Computed values

We ran r2SCAN on diffusion of interstitial Be in molybdenum monophosphide (P-6m2, no. 187) and found that its Bader charge of Be in the lowest-energy configuration is 1.47 e, its μ(Be) in the lowest-energy state is 0 Bohr magnetons, its relaxation volume in the lowest-energy state is 6.2 Å³, its shortest Be–P interatomic distance in the most stable configuration is 2.02 Å and its shortest Be–Mo interatomic distance in the most stable configuration is 2.46 Å.

We ran r2SCAN on a Ga atom (bonded to 5 O; 3.63 Å from the defect) at an O vacancy (charge +2; the missing O was bonded to 3 Ga; nearest metals Ga at 2.1 Å, Ga at 2.2 Å, Ga at 3.0 Å, Ga at 3.1 Å and Ga at 3.3 Å) in Ga2O3 (amorphous) (remark: not checked against measurements; a learned potential made the glass; without the cell's charged background, about 0.2 eV higher per unit of positive charge; with the core hole its sign may differ) and found that its initial-state Ga 1s core-level binding energy shift relative to the Ga average in the defect-free film is 0.32 eV and its initial-state Ga 1s core-level binding energy shift relative to the same atom in the defect-free structure is 0.16 eV.

When Pb on Si's site in alpha-quartz SiO2 (P3221) (charge -1, spin 1/2, about C1 symmetry, nucleus: O with 2 Si at 1.59 to 1.60 Å, 4.52 Å from the atom with the most spin) is calculated with DD-PBE0 on HSE06 geometries, the ¹⁷O hyperfine coupling (Axx + Ayy + Azz)/3 is -7.88 MHz, the ¹⁷O dipolar hyperfine coupling T (A∥ = a_iso + 2T) is -1.39 MHz, the ¹⁷O quadrupole coupling constant is -5.26 MHz and the Voronoi spin population of the atom is 0.008 electrons.

We ran r2SCAN + T-matrix on a Sn-on-C substitution in 4H-carborundum (P6_3mc, no. 186) (4H, hexagonal C site, charge state +1, 1 unpaired electron) (remark: not checked against measurements; the defect's scattering is probably a little low; a charged defect's resonance can depend on the cell's size; leaves out scattering by the defect's spin or reorientation; rough, as its electronic state depends on the k-points) and found that its f_res,min from the phonon scattering phase shifts, sharp or broad resonance is 3.6 THz.

We ran r2SCAN on an In atom (neighbours O at 2.07, 2.14, 2.16 and 2.20 Å; H at 1.80 Å; nearest metal Ga at 3.03 Å; 1.8 Å from the defect) at an O vacancy holding two H (charge 0; as two H on metals; the missing O was bonded to 3 In; nearest metals In at 1.9 Å, In at 2.1 Å, In at 2.3 Å, In at 3.1 Å and Ga at 3.4 Å) in amorphous In-Ga-Zn-O (In:Ga:Zn = 2:1:1) (remark: such values missed their lab check, which had only other elements; a learned potential made the glass) and found that its nuclear quadrupole interaction constant C_Q(¹¹⁵In) is -249 MHz and its asymmetry parameter of the nuclear quadrupole interaction is 0.66.

When a Cu-on-Al substitution in alpha-aluminum(III) oxide (total magnetic moment 1 μB for q = -1 and 0 μB for q = -2) is calculated with HISS (remark: such values missed their lab check), the Eem^vert (e⁻ capture, initial q = -1) is 2.16 eV, the vertical defect-to-conduction-band transition energy, initial charge -2 is 5.44 eV, the vertical optical emission energy, defect to valence band, charge -2 before capture is 4.01 eV and the optical ionization energy (vertical) for hole detrapping from charge -1 is 7.29 eV.

When a Ga-on-Mg substitution neighboring a H interstitial in magnesium monoxide (charge 0, atom: O with 1 Ga at 1.93 Å and 5 Mg at 2.14 to 2.20 Å, 1.9 Å from the defect) is calculated with HSE06 ΔSCF on r2SCAN geometries (remark: such values missed their lab check), the binding-energy shift of the O 1s photoemission peak from its position in the defect-free material is 0.73 eV.

We ran DD-PBE0 on r2SCAN geometries on interstitial Cr in a-SiN:H with 20 at.% H (q = +3 e, Fermi level in mid-gap, arithmetic mean over the global-minimum sites of the cells) (remark: not checked against measurements; the glass is a bond-switching model; the glass settled further in some cells; the guest binds to a flaw of the glass in some cells) and found that its solution energy referenced to the isolated Cr atom is 0.85 eV.

We ran optB88-vdW//rev-vdW-DF2 on Al(N(CH3)2)(CH3)2_ads → Al(CH3)2_ads + N(CH3)2_ads on Al-terminated D023-ZrAl3(110) (remark: the same calculation in rev-vdW-DF2 missed its lab check) and found that its activation energy (Ea) relative to the adsorbed reactant state is 0.99 eV and its TS energy vs. gas-phase reactant is -0.98 eV.

We ran RPBE//rev-vdW-DF2 on the reaction SiH2Cl2* → SiHCl2* + H* on Si-terminated tetragonal WSi2(112) precovered with 4.8 CH3 per nm² (1.24 nm² cell) (remark: not checked against measurements; the surface itself rearranges; the layer rearranges into a higher form than its reference, and a lower one may exist) and found that its ΔE of reaction with adsorbates at infinite separation is 0.82 eV.

When an In atom (neighbours O at 2.03, 2.06, 2.12 and 2.14 Å; nearest metal Zn at 3.16 Å) in amorphous ternary oxide containing indium and zinc in a mole ratio of 2 to 1 (defect-free quenched configuration #5) is calculated with LAK ΔSCF on r2SCAN geometries (remark: not checked against measurements; a learned potential made the glass), the In 3d BE shift vs. mean In BE of the defect-free film is 0.58 eV.

We ran HSE06 on interstitial O near the interface of Hf0.5Zr0.5O2/SiO2 on Si(001) (0.1 Å into the Si from interface 4, the lower (001) face of Si against SiO2, bonded to 2 Si at charge 0, bonded to 2 Si at charge -2) (remark: one site in one model; one charge is only metastable; the defect moves or rebonds away from this site; not converged with the cell's size; its depth differs with its charge; this method missed its lab check) and found that its Fermi energy relative to the Si VBM at which charge states -1 and -2 are equally stable is 1.81 eV, its CTL (-1/-2) depth below the Si CBM is -0.68 eV, its (-1/-2) charge transition level above the VBM of amorphous Hf0.5Zr0.5O2 is 5.10 eV, its trap depth below the conduction band of amorphous Hf0.5Zr0.5O2, -1/-2 transition is 0.21 eV, its (-1/-2) charge transition level above the VBM of amorphous SiO2 is 5.62 eV and its trap depth below the conduction band of amorphous SiO2, -1/-2 transition is 1.85 eV.

We ran DD-r2SCAN on a vacancy on the O sublattice in hexagonal germanium(IV) oxide (total magnetic moment 1 μB for q = +1 and 0 μB for q = 0, metastable configuration at q = 0) (remark: one charge is never the lowest (negative U); such values missed their lab check) and found that its lattice relaxation energy in charge state +1, starting from the relaxed structure of charge state 0 is 1.43 eV, its Huang-Rhys parameter for charge state +1, from the relaxed geometry of charge state 0 is 53, its effective vibrational quantum ħΩ at charge +1 along the generalized coordinate Q between charge states +1 and 0 is 23 meV, its lattice relaxation energy in charge state 0, starting from the relaxed structure of charge state +1 is 1.47 eV, its Huang-Rhys parameter for charge state 0, from the relaxed geometry of charge state +1 is 51 and its effective vibrational quantum ħΩ at charge 0 along the generalized coordinate Q between charge states +1 and 0 is 25 meV.

When CH3C(CH2)CH3(ads) on Ni2Al3(10-11) with Al termination is calculated with RPBE//rev-vdW-DF2 (remark: the same calculation in rev-vdW-DF2 missed its lab check on binding energies), the harmonic Gibbs free energy of adsorption at 10 Pa and 200 °C is 0.65 eV, the harmonic Gibbs free energy of adsorption at 10 Pa and 300 °C is 0.92 eV and the harmonic Gibbs free energy of adsorption at 10 Pa and 400 °C is 1.19 eV.

We ran PBEsol ΔSCF on r2SCAN+rVV10 geometries on a surface Al atom (bonded to 6 Ru and 3 Al, and to Ni of the adsorbate; 0.1 Å below the adsorbate-free surface's top heavy atom; one of 2 alike) beside intact adsorbed NiCp2 on clean RuAl(110) surface (surface coverage 1.00 nm⁻²) (remark: its lab check passed, but had no case like this; partly dissociated, with a bond stretched by over 18%; its calibration, in a metal, may not carry over) and found that its Al 2p3/2 binding energy (referenced to the Fermi level, calibrated to one measured line) is 71.71 eV.

When an Al-on-Hf substitution neighboring an In-on-Hf substitution in m-hafnium(IV) oxide (charge -1, spin 1/2, about C1 symmetry, nucleus: O with 1 Al at 1.87 Å and 1 Hf at 2.13 Å, with the most spin) is calculated with HSE06 (remark: this charge is never the stable one), the ¹⁷O hyperfine coupling (Axx + Ayy + Azz)/3 is -53.9 MHz, the ¹⁷O dipolar hyperfine coupling T (A∥ = a_iso + 2T) is -94.3 MHz, the ¹⁷O quadrupole coupling constant is -10.4 MHz, the nuclear quadrupole coupling asymmetry η is 0.59, the Voronoi spin population of the atom is 0.599 electrons and the Ns↑ − Ns↓ in the atom's PAW sphere is 0.011 electrons.

When tellurium-doped GaP (F-43m) with a dopant concentration of 3.9×10²⁰ atoms/cm³ (1.56% of the phosphorus replaced) (periodically doped with neutral impurities, r2SCAN cell parameters from before doping, excluding SOC) is calculated with TASK on r2SCAN geometries (remark: the same calculation in HSE06 missed its lab check; the sampled k-points may miss some valleys), the optical mass m_opt with the donors replaced by host atoms and jellium at the same free-electron count is 0.359 m_0 and the unscreened plasma energy ħω_p of the undoped host at the same electron density in jellium is 1.22 eV.

When an SnS-type monolayer of SnGeSeTe (Ge and Te above, Sn and Se below) (in a form with the polar displacement along the diagonal, on its own relaxed lattice) is calculated with PBEsol (remark: not checked against measurements), the energy difference ΔE relative to the polar phase is 0.61 meV per 4-atom cell.

We ran HSE06 ΔSCF on an O atom (bonded to 3 Al at 1.76 to 1.84 Å; 2.2 Å from the defect's centre; 3.6 Å into the amorphous Al2O3 from the interface) at an O vacancy (charge 0; 5.1 Å into the amorphous Al2O3 from the interface) in a stack of amorphous Al2O3/amorphous InGaZn4O7 heterostructure (remark: atoms' shifts narrowly missed their lab check; one small model of the interface) and found that its O 1s binding energy shift relative to the average inside the defect-free amorphous Al2O3 is 0.22 eV.

When polar orthorhombic Hf0.5Zr0.5O2 (Pca2₁) with C on 1.56% of anion sites, charge-compensated by vacancies on 1.56% of O sites (fully relaxed, one Hf16Zr16CO62 SQS, uniform switching through the tetragonal P4_2/nmc structure) is calculated with r2SCAN+rVV10, the volume per cation at the transition state is 33.59 Å³ and the calculated band gap Eg (at the transition state) is 3.17 eV.

We ran ωB97M-V/SMD//B3LYP-D4 on the cleavage of the Si-N bond in SiF3-N(SiH3)2 (Si3N4 cluster model) by aqueous HF in the presence of acetic acid (reactants plus 3 explicit H2O, preformed etchant complex conc. 1 M, associative mechanism) (remark: this method missed its lab check; another of the molecules may react from a side branch more easily; ωB97M-V's Si-N barriers are far below those from measured etch rates) and found that its gas-phase electronic contribution to the activation free energy at 25 °C is 16.6 kJ mol⁻¹, its continuum solvation component of the Gibbs free energy barrier at 25 °C is 29.5 kJ mol⁻¹, its ΔZPE term of the free-energy barrier ΔG‡ at 25 °C is -13.4 kJ mol⁻¹, its thermal correction to ΔH‡ at 25 °C (ZPE not included) is 1.2 kJ mol⁻¹ and its entropic contribution (−TΔS‡) to the Gibbs free energy of activation at 25 °C is -3.4 kJ mol⁻¹.

When a surface F atom (bonded to 3 Y; 0.3 Å above the adsorbate-free surface's top heavy atom) beside reacted SiMe3Cl (split into C3H9Si (on O) and Cl (on Y)) on fluorinated bixbyite Y2O3(111), with 3.1 bridging F per nm² (coverage 0.52 per nm²) is calculated with PBEsol ΔSCF on r2SCAN+rVV10 geometries (remark: its lab check passed, but had no case like this; other products may be lower), the binding energy Eb of the fluorine 1s level with respect to the vacuum level of the surface without adsorbates (calibrated to one measured line) is 688.37 eV.

When a Cu-on-Zn substitution neighboring a N-on-O substitution in zinc monoxide (charge +3, spin 1/2, about Cs symmetry, nucleus: O with 1 Cu at 1.81 Å and 3 Zn at 1.96 to 2.02 Å, 2.84 Å from the atom with the most spin, mean of 2 alike) is calculated with DD-PBE0 on HSE06 geometries (remark: may be spin-contaminated), the ¹⁷O hyperfine coupling (Axx + Ayy + Azz)/3 is 5.33 MHz, the ¹⁷O dipolar hyperfine coupling T (A∥ = a_iso + 2T) is 8.33 MHz, the ¹⁷O quadrupole coupling constant is -1.82 MHz and the Voronoi spin population of the atom is -0.047 electrons.

When EtSH adsorbed on a free monolayer of MoSe2 (associative (non-dissociative) adsorption at 0.66 nm⁻²) is calculated with r2SCAN+rVV10, the substrate deformation energy E_def,sub is 0.00 eV, the deformation energy of the adsorbate is 0.00 eV, the ΔE_int of the deformed adsorbate and slab is -0.34 eV and the E_ads,nl (nonlocal dispersion part of the adsorption energy) is -0.23 eV.